Computed values

According to r²SCAN, the (11-20) face of MoTaCN (P3m1) (7.3 Å film) has a specific surface energy of 2.77 J m-2.
According to WC, the (100) face of NiPtGe₂ (Pmn2₁) (3.6 Å film) (remark: doubtful: it includes the strain energy of another functional's geometry) has a specific surface energy of 1.15 J m-2.
At the PET-OMAD-S (machine-learned potential) level, HfPdSi (Pnma) shows a ΔHf of -1.02 eV per atom.
According to rigid-ion Morse (force field), ZnMgGe₂O₆ (R3) has a GH of 89.68 GPa, a Hill-averaged Young's modulus of 232.3 GPa, an elastic stiffness constant C11 of 383.3 GPa, an elastic stiffness constant C12 of 147.9 GPa, an elastic stiffness constant C13 of 88.78 GPa and an elastic stiffness constant C33 of 309.0 GPa.
At the PET-OMAD-S (machine-learned potential) level, the (001) face of rock salt ScS (12.9 Å film) shows a specific surface energy of 0.60 J m-2.
At the GGA-PBEsol level, the (0001) face of ordered Hf₀.₂₅Ti₀.₇₅ (P6₃/mmc) (7.0 Å film) shows an electronic density of states near the Fermi level (within about 0.2 eV) of 1.903 states/eV per atom.
According to GGA-PBEsol, the (010) face of ordered AlP₀.₅As₀.₅ (Cm) (6.0 Å film) has a calculated direct band gap of 0.328 eV.
At the GGA-PBEsol level, Ruddlesden-Popper CoNdSrO₄ (I4mm) shows a volume of 12.0 Å³ per atom.
According to PBE+D3(BJ), Hg substituting for In (site 3 of 4) in In4Se3S (P3m1) (1 in 16) has a lattice parameter along the a axis of 4.016 Å, a c of 16.20 Å, an average nearest-neighbor distance at the 4-coordinate dopant site of 2.663 Å and an atomic volume change ΔΩ/Ω0 of -0.819 %.
According to r²SCAN+D3(BJ), BiSbSeTe₂ (Pm) (remark: doubtful: it includes the strain energy of another functional's geometry) has a ΔHf of -0.24 eV per atom.
At the GGA-PBEsol level, substitutional N on the O site (6-fold site) in A-type Sc₂O₃ (5.56% N) shows a net spin magnetisation per cell of 1 Bohr magnetons and a largest atomic spin magnetic moment of 0.607 Bohr magnetons.
According to r²SCAN+D3(BJ), Sn3Si2GeO12 (P2) (remark: doubtful: it includes the strain energy of another functional's geometry) has a ΔHf of -2.05 eV per atom.
According to PBE+D3(BJ), a neutral Al-on-In antisite (site 2 of 2) in In2Ga3AlN6 (P3m1) (36-atom cell, from the pure elements) (remark: doubtful: it includes the strain energy of another functional's geometry) has a ΔEf of -3.80 eV.
At the MACE-MPA-0 (machine-learned potential) level, a neutral Zn vacancy in zinc-blende ZnSe (F-43m) (32-atom cell, Se-rich) shows a ΔEf of 0.90 eV.
According to GGA-PBE, the (010) face of VLi₂O₃ (Cc) (8.5 Å film) has a mean nearest-neighbor separation of 1.830 Å, a geometric slab thickness excluding atomic radii of 9.225 Å and a min. internuclear distance of 1.630 Å.
At the GGA-PBE level, Pd₃Pt₃GeSi₂ (Amm2) shows an electronic density of states near the Fermi level (within about 0.4 eV) of 0.208 states/eV per atom.
At the GGA-PBEsol level, the (11-20) face of ordered Sc₀.₅Ga₀.₅N (P3m1) (10.1 Å film) shows an IP of 4.38 eV.
According to PBE0, the (001) face of C2/c clinoferrosilite (FeSiO₃) (5.0 Å film) has a calculated band gap of 2.61 eV.
According to GGA-PBEsol, CdHgSSe (R3m) has a lattice parameter along the a axis of 4.232 Å, a c of 20.75 Å, a ρ of 6.562 g/cm^3, a mean nearest-neighbor separation of 2.568 Å and an average nearest-neighbor distance around S (CN = 4) of 2.552 Å.
At the GGA-PBEsol level, the (010) surface of Ru2PtNi (Cm) (4.0 Å film) shows an electronic density of states near the Fermi level (within about 0.2 eV) of 1.744 states/eV per atom.
According to GGA-PBE, the (11-20) surface of VNbCN (P3m1) (7.2 Å film) (remark: doubtful: it includes the strain energy of another functional's geometry) has a specific surface energy of 2.77 J m-2.
At the rev-vdW-DF2 level, SnCuS2 (P4mm) (remark: doubtful: the k-mesh, or the interpolation on it, may be too coarse) shows an electronic density of states near the Fermi level (within about 0.2 eV) of 0.385 states/eV per atom.
According to GGA-PBE, the (110) face of NiVSi (F-43m) (9.7 Å film) has a mean nearest-neighbor separation of 2.324 Å, a geometric slab thickness excluding atomic radii of 7.884 Å and a min. internuclear distance of 2.276 Å.
According to GGA-PBE, neutral Ba on the Hf site in BaHfSbBi (R3m) (28-atom cell) has an electronic density of states near the Fermi level (within about 0.4 eV) of 0.333 states/eV per atom.
At the r²SCAN+D3(BJ) level, a sheet of NbWS2Te2 (Cm) (2 layers) shows a mean nearest-neighbor separation of 2.525 Å, an out-of-plane distance between the outermost atoms of 9.836 Å and a mean interlayer distance of 6.452 Å.
At the PET-OMAD-S (machine-learned potential) level, a neutral Cu interstitial defect in ordered InSb₀.₇₅As₀.₂₅ (P-43m) (32-atom cell, from the pure elements) shows a ΔEf of 0.86 eV.
According to GGA-PBEsol, Hf₃Si₂ (P4/mbm) has a volume of 17.7 Å³ per atom.
At the GGA-PBEsol level, InBiO₃ (R32) shows a calculated widest band gap in the vicinity of the Fermi level of 1.671 eV and a calculated E_gap (HOMO-LUMO) of 1.671 eV.
At the SevenNet-0 (machine-learned potential) level, a neutral Si monovacancy (next to 6 Co, 1 Ni and 6 Si) in NiCo₃Si₄ (R3) (32-atom cell, from the pure elements) shows a ΔEf of 1.22 eV.
According to r²SCAN, the (11-20) face of AlB2-type HfB₂ (P6/mmm) (7.8 Å film) has a mean nearest-neighbor separation of 2.004 Å, a geometric slab thickness excluding atomic radii of 6.413 Å and a min. internuclear distance of 1.739 Å.
At the GGA-PBEsol level, a neutral O vacancy (3-fold site) in monoclinic HfO2 (P21/c) (24-atom cell, O-rich) (remark: doubtful) shows a ΔEf of 6.69 eV.
According to GGA-PBE, a neutral Pt monovacancy in PtIrSi₂ (P2₁/m) (32-atom cell, from the pure elements) has a ΔEf of 2.56 eV.